Calculated properties

| compound | system | method | remark | C_Q(⁶⁷Zn) [MHz] |
|---|---|---|---|---|
| low-density amorphous InGaZnO₄ (5.53 g/cm³) | Zn atom (bonded to 4 O; 3.62 Å from the defect) at an O vacancy (charge 0; the missing O was bonded to 1 In, 1 Ga and 2 Zn; nearest metals In at 1.9 Å, Zn at 2.0 Å, Zn at 2.2 Å, Ga at 2.3 Å and Zn at 3.6 Å) | HSE06 on r²SCAN geometries | such values missed their lab check; a learned potential made the glass | 21.5 |